Simulation summary

| formula | case | method | result |
|---|---|---|---|
| gaseous As(SH)2⁻ | singlet, anion of: bis(sulfanyl)arsenic | ωB97X-D3(BJ) | r(As-S) (center to ligand) 2.265 Å; S–As–S valence angle 101 ° |
| gaseous As(SH)3 | - | PBE0-D3(BJ) | R(As-S), central atom-ligand 2.245 Å; intrinsic atomic orbital partial charge on the central arsenic 0.47 e; Bader charge of the central As atom 0.90 e |